crystal & case & method & result \\
\hline
[Mg(NH2OH)(OH)(H2O)4]⁺(aq) & octahedral, singlet, ligand bound by 1 amine N, protonated at O on N; ligand, in any protonation state: hydroxylamine & B3LYP-D4/C-PCM with no outer waters & O-H bond length of the most positive H 0.970 Å; zero-point energy 397.1 kJ/mol; coordination number of Mg 6 \\
water-solvated [Fe(C2H6O7P2)(H2O)4] complex & octahedral, quintet, ligand bound by 2 phosphoryl O, protonated at alcohol O and phosphoryl O ×2; ligand, in any protonation state: 1-hydroxyethane-1,1-diphosphonate & B3LYP-D4/C-PCM with no outer waters & O-H bond length of the most positive H 0.971 Å; zero-point energy 539.1 kJ/mol; coordination number of Fe 6 \\
water-solvated [Si(C6H5O2)(OH)3] complex & tetrahedral, singlet, ligand bound by 1 phenolic O, protonated at phenolic O; ligand, in any protonation state: catecholate & B3LYP-D4/C-PCM with no outer waters & O-H bond length of the most positive H 0.970 Å; zero-point energy 372.4 kJ/mol; coordination number of Si 4 \\
[Ni(C10H8N2)(H2O)4]2+ in water & octahedral, triplet, ligand bound by 2 ring N; ligand, in any protonation state: 2,2′-bipyridine & B3LYP-D4/C-PCM with no outer waters & O-H bond length of the most positive H 0.971 Å; zero-point energy 682.1 kJ/mol; coordination number of Ni 6 \\
[Pb(C3H4N2)(H2O)3]2+ in water & distorted seesaw, singlet, ligand bound by 1 ring N, protonated at ring N; ligand, in any protonation state: imidazole & B3LYP-D4/C-PCM with no outer waters & O-H bond length of the most positive H 0.972 Å; zero-point energy 377.6 kJ/mol; coordination number of Pb 4 \\
[Ru(CH4N2S)(H2O)5]3+ in water & octahedral, doublet, ligand bound by 1 S; ligand, in any protonation state: thiourea & B3LYP-D4/C-PCM with no outer waters & O-H bond length of the most positive H 0.975 Å; zero-point energy 507.0 kJ/mol; coordination number of Ru 6 \\
[GaCl(OH)(H2O)4]⁺(aq) & singlet state, octahedral geometry & B3LYP-D4/C-PCM with no outer waters & O-H bond length of the most positive H 0.973 Å; zero-point energy 298.6 kJ/mol; coordination number of Ga 6 \\
[Cu(C2H3N3)2(H2O)3]2+ in water & square pyramidal, doublet, ligand bound by 2 ring N, protonated at ring N ×2; ligand, in any protonation state: 1,2,4-triazole & B3LYP-D4/C-PCM with no outer waters & O-H bond length of the most positive H 0.972 Å; zero-point energy 521.3 kJ/mol; coordination number of Cu 5 \\